| Crystal | Symmetry | Theory | Result |
|---|---|---|---|
| orthorhombic TiPb3O5 | Pnma | hybrid DFT (HSE06) | calculated minimum vertical gap between the valence and conduction bands 2.98 eV |
| CaCu6Ge2 | I4/mmm | r2SCAN+rVV10 | modulus of rigidity (G) 43 GPa; tensile modulus 115 GPa |